Calculated properties

Formula, System, Theory, Remark, 0/-1 CTL referenced to the 4H-SiC VBM [eV], -1/-2 CTL referenced to the 4H-SiC VBM [eV]
interstitial O near the interface of SiO2 on 4H-SiC(11-20), "1.0 Å into the amorphous SiO2 from interface 2, bonded to 2 Si at charge +2, bonded to 2 Si at charge -2", DFT-r2SCAN, one site in one model; a metastable level in HSE06; its rebonding leaves an atom further out short of a bond; the same calculation in HSE06 missed its lab check, 2.47, 1.45